perovskite BaTiO3 with 2 Nd for Ba and 2 Al for Ti in 8 formula units, one quasi-random cell, stress-free by HSE06 on r²SCAN+rVV10 geometries (remark: not checked against measurements; the frozen 4f shell biases this method) → excess energy over a mechanical mixture of 0.75 perovskite BaTiO3 and 0.25 perovskite NdAlO3 195.4 meV per formula unit